formula & symmetry & system & theory & result \\
\hline
Si3N4 & - & N primary knock-on atom (PKA), β-phase Si3N4, 20.6 eV primary knock-on atom from a site off the C_3 axes, 3-fold coordinated by Si, 182-atom simulation cell at 0 K, launched roughly 3° off [10-10], 74° from head-on with a bonded neighbour, aimed to miss the N atom 4.2 Å ahead by 0.2 Å, one run & r2SCAN molecular dynamics & E_kin of the PKA at 2.69 fs 19.20 eV; E_kin of the PKA at 3.39 fs 18.53 eV; E_kin of the PKA at 5.54 fs 16.01 eV; E_kin of the PKA at 7.9 fs 12.62 eV; E_kin of the PKA at 11.64 fs 7.68 eV; E_kin of the PKA at 17.71 fs 4.52 eV \\
SiO2 & - & recoiling Si atom, α-quartz structure, bonded to 4 O, 180-atom cell at 0 K, kicked about 3° off the line of one of its bonds, away from that neighbour, 66° from pointing at a bonded neighbour, 68° from the c axis, on a line that passes 1.4 Å from the Si atom 4.7 Å ahead, one trajectory after a recoil of 39.1 eV & r2SCAN molecular dynamics & E_kin of the PKA at 3.43 fs 35.63 eV; E_kin of the PKA at 4.83 fs 34.03 eV; E_kin of the PKA at 7.72 fs 31.39 eV; E_kin of the PKA at 10.74 fs 28.08 eV; E_kin of the PKA at 16.43 fs 21.02 eV; E_kin of the PKA at 25.1 fs 12.03 eV \\
Al2O3 & - & O primary knock-on atom (PKA), corundum-type, single 35.7 eV recoil event in a cell of 190 atoms at 0 K, primary knock-on atom bonded to 4 Al, launched ~3° from directly away from one bonded neighbour and 45° from directly towards another, 60° from [0001], aimed to miss the O atom 4.5 Å ahead by 1.0 Å & r2SCAN molecular dynamics & E_kin of the PKA at 2.71 fs 32.56 eV; E_kin of the PKA at 3.81 fs 29.71 eV; E_kin of the PKA at 5.52 fs 24.35 eV; E_kin of the PKA at 8.69 fs 16.76 eV; E_kin of the PKA at 12.51 fs 14.56 eV; E_kin of the PKA at 18.45 fs 12.50 eV \\
hexagonal SiC & P63mc, hexagonal & Si primary knock-on atom (PKA), 4H stacking, struck atom on one of the non-equivalent sites with 4 C first neighbours, 0 K cell of 192 atoms, knocked towards a bonded neighbour approx. 3° from head-on, 3° from a first-neighbour direction, polar angle 109° from c, C atom 1.9 Å ahead along the recoil line and 0.1 Å off it, individual trajectory with 22.6 eV initial kinetic energy & r2SCAN molecular dynamics & E_kin of the PKA at 3.61 fs 18.54 eV; E_kin of the PKA at 5.44 fs 12.47 eV; E_kin of the PKA at 7.38 fs 5.92 eV; E_kin of the PKA at 11 fs 1.32 eV; E_kin of the PKA at 16.68 fs 0.24 eV; E_kin of the PKA at 24.84 fs 0.04 eV \\
MoS2 & - & Mo primary knock-on atom (PKA), 2H polytype, bonded to 6 S, 150-atom cell at 0 K, at r2SCAN+rVV10's lattice, kicked about 3° off the line of one of its bonds, towards that neighbour, 3° from pointing at a bonded neighbour, 130° from the c axis, on a line that passes 0.1 Å from the S atom 2.4 Å ahead, one trajectory after a recoil of 17.2 eV & r2SCAN molecular dynamics & E_kin of the PKA at 67.49 fs 0.83 eV; E_kin of the PKA at 103.96 fs 1.00 eV; E_kin of the PKA at 151.62 fs 0.11 eV; E_kin of the PKA at 231.18 fs 0.30 eV; E_kin of the PKA at 342.65 fs 0.09 eV \\
WS2 & - & S primary knock-on atom (PKA), 2H polytype, bonded to 3 W, 150-atom cell at 0 K, at r2SCAN+rVV10's lattice, kicked about 3° off the line of one of its bonds, away from that neighbour, 98° from pointing at a bonded neighbour, 133° from the c axis, on a line that passes 0.3 Å from the S atom 4.8 Å ahead, one trajectory after a recoil of 9.95 eV & r2SCAN molecular dynamics & E_kin of the PKA at 442.77 fs 0.17 eV; E_kin of the PKA at 665.71 fs 0.04 eV \\
cubic C & Fd-3m, cubic & C primary knock-on atom (PKA), PKA coordinated by 4 C, 184-atom supercell, 0 K, recoil direction [-1 -0.52 -0.09], 43° from the direction to a bonded neighbor, impact parameter 0.8 Å with the C atom 2.4 Å ahead, single trajectory, PKA energy 39.1 eV & r2SCAN molecular dynamics & E_kin of the PKA at 2.25 fs 32.75 eV; E_kin of the PKA at 3.17 fs 28.33 eV; E_kin of the PKA at 5.17 fs 22.29 eV; E_kin of the PKA at 7.45 fs 16.90 eV; E_kin of the PKA at 10.75 fs 6.72 eV; E_kin of the PKA at 15.98 fs 0.36 eV \\
cubic SiGe & F-43m, cubic & Si primary knock-on atom (PKA), E_recoil = 11.9 eV, single run, T = 0 K, N = 144 atoms, CN = 4 (Ge), PKA direction [-1 1 0.2], 43° off the PKA→Ge bond vector, impact parameter b = 0.5 Å to Si 3.9 Å ahead & r2SCAN molecular dynamics & E_kin of the PKA at 3.75 fs 11.22 eV; E_kin of the PKA at 5.03 fs 10.72 eV; E_kin of the PKA at 7.69 fs 9.42 eV; E_kin of the PKA at 12.07 fs 7.39 eV; E_kin of the PKA at 16.92 fs 6.70 eV; E_kin of the PKA at 25.26 fs 6.23 eV \\